Ni2IrCu (space group Cmmm)
functional: r2SCAN + spin-orbit coupling
Ir orbital moment for magnetization along the b axis: 0.058 μ_B
m_L(Ir) with spins along the a direction: 0.041 μ_B

MoCrRh6 (space group P4/mmm)
functional: r2SCAN + spin-orbit coupling
Cr orbital magnetic moment (spin quantization axis along c): 0.003 μ_B
m_orb(Mo) for M ∥ [110]: -0.013 μ_B
m_orb(Cr) for M ∥ [110]: -0.001 μ_B

LaMn2Pt3 (space group P6/mmm)
functional: r2SCAN + spin-orbit coupling
La orbital magnetic moment (spin quantization axis along c): -0.033 μ_B
Mn orbital magnetic moment (spin quantization axis along c): 0.005 μ_B
Pt orbital magnetic moment (spin quantization axis along c): 0.040 μ_B
m_L(La) with spins along the a direction: -0.007 μ_B
m_L(Mn) with spins along the a direction: 0.008 μ_B

Ti2MnNiIr2Ga2 (space group P-4m2)
functional: r2SCAN + spin-orbit coupling
Ti orbital magnetic moment (spin quantization axis along c): -0.008 μ_B
Mn orbital magnetic moment (spin quantization axis along c): 0.056 μ_B
Ni orbital magnetic moment (spin quantization axis along c): 0.028 μ_B
m_L(Ti) with spins along the a direction: -0.019 μ_B
m_L(Mn) with spins along the a direction: 0.029 μ_B

Li2MnV(PO4)2 (space group P21/m)
functional: r2SCAN + spin-orbit coupling
orbital magnetic moment of manganese with spins along [1 0 0.29]: 0.002 μ_B
orbital magnetic moment of vanadium with spins along [1 0 0.29]: -0.028 μ_B
orbital magnetic moment of manganese with spins along [1 0 −0.70]: 0.002 μ_B
orbital magnetic moment of vanadium with spins along [1 0 −0.70]: -0.028 μ_B

CaMnCoP2 (space group I-4m2)
functional: r2SCAN + spin-orbit coupling
Ca orbital magnetic moment (spin quantization axis along c): -0.002 μ_B
Mn orbital magnetic moment (spin quantization axis along c): 0.008 μ_B
Co orbital magnetic moment (spin quantization axis along c): 0.059 μ_B
m_L(Ca) with spins along the a direction: -0.001 μ_B
m_L(Mn) with spins along the a direction: 0.020 μ_B
m_L(Co) with spins along the a direction: 0.049 μ_B

FeNi9Cu2 (space group P4/mmm)
functional: r2SCAN + spin-orbit coupling
Fe orbital magnetic moment (spin quantization axis along c): 0.051 μ_B
m_L(Fe) with spins along the a direction: 0.050 μ_B

CrPd9Bi2 (space group P4/mmm)
functional: r2SCAN + spin-orbit coupling
Cr orbital magnetic moment (spin quantization axis along c): 0.027 μ_B
Bi orbital magnetic moment (spin quantization axis along c): 0.003 μ_B
m_L(Cr) with spins along the a direction: 0.039 μ_B

La2MnNi9 (space group Cmmm)
functional: r2SCAN + spin-orbit coupling
m_L(La) with spins along the a direction: -0.007 μ_B
m_L(Mn) with spins along the a direction: 0.019 μ_B
La orbital magnetic moment (spin quantization axis along c): -0.007 μ_B
Mn orbital magnetic moment (spin quantization axis along c): 0.012 μ_B

FeCo2 (space group C2/m)
functional: r2SCAN + spin-orbit coupling
Fe orbital moment for magnetization along the b axis: 0.052 μ_B
orbital magnetic moment of iron with spins along [1 0 0.07]: 0.051 μ_B

LaNi4Pd (space group Cmmm)
functional: r2SCAN + spin-orbit coupling
m_L(La) with spins along the a direction: -0.008 μ_B
m_L(Pd) with spins along the a direction: 0.010 μ_B
La orbital magnetic moment (spin quantization axis along c): -0.009 μ_B
Pd orbital magnetic moment (spin quantization axis along c): 0.009 μ_B

Ta2FeIr9 (space group P4/mmm)
functional: r2SCAN + spin-orbit coupling
Ta orbital magnetic moment (spin quantization axis along c): -0.008 μ_B

LaMnInTe3 (space group Cmcm)
functional: r2SCAN + spin-orbit coupling
orbital magnetic moment of manganese with spins along [1 −0.47 0]: 0.036 μ_B
orbital magnetic moment of manganese with spins along [1 0.20 0]: 0.037 μ_B

Cu3NiSe4 (space group P-43m)
functional: r2SCAN + spin-orbit coupling
m_L(Se) with spins along the a direction: -0.008 μ_B

Mg4NiPt5 (space group P4/mmm)
functional: r2SCAN + spin-orbit coupling
Ni orbital magnetic moment (spin quantization axis along c): 0.060 μ_B
m_orb(Ni) for M ∥ [110]: 0.074 μ_B

YMn6Si6 (space group P6/mmm)
functional: r2SCAN + spin-orbit coupling
Mn orbital magnetic moment (spin quantization axis along c): 0.022 μ_B
m_L(Mn) with spins along the a direction: 0.015 μ_B

YIr2O6 (space group P-31m)
functional: r2SCAN + spin-orbit coupling
O orbital magnetic moment (spin quantization axis along c): 0.025 μ_B
m_orb(O) for M ∥ [1 −1 0]: 0.030 μ_B

MnGa5 (space group I4/mcm)
functional: r2SCAN + spin-orbit coupling
Mn orbital magnetic moment (spin quantization axis along c): 0.015 μ_B
m_L(Mn) with spins along the a direction: 0.016 μ_B

TiV2Fe3 (space group P4/mmm)
functional: r2SCAN + spin-orbit coupling
Ti orbital magnetic moment (spin quantization axis along c): -0.023 μ_B
m_L(Ti) with spins along the a direction: -0.023 μ_B

FrRuF6 (space group R-3m)
functional: r2SCAN + spin-orbit coupling
Ru orbital magnetic moment (spin quantization axis along c): -0.027 μ_B

Nb2MnCo9 (space group P4/mmm)
functional: r2SCAN + spin-orbit coupling
Mn orbital magnetic moment (spin quantization axis along c): 0.015 μ_B
m_L(Mn) with spins along the a direction: 0.017 μ_B

FrKMnCl4 (space group P21/m)
functional: r2SCAN + spin-orbit coupling
orbital magnetic moment of manganese with spins along [1 0 0.65]: 0.005 μ_B
Mn orbital moment for magnetization along the b axis: 0.005 μ_B

V2RhGe (space group P21/m)
functional: r2SCAN + spin-orbit coupling
orbital magnetic moment of rhodium with spins along [−0.05 0 1]: 0.022 μ_B

Co3Ni2Rh2 (space group C2/m)
functional: r2SCAN + spin-orbit coupling
orbital magnetic moment of nickel with spins along [1 0 −0.22]: 0.057 μ_B
orbital magnetic moment of rhodium with spins along [1 0 −0.22]: 0.052 μ_B
orbital magnetic moment of nickel with spins along [0.26 0 1]: 0.057 μ_B
orbital magnetic moment of rhodium with spins along [0.26 0 1]: 0.054 μ_B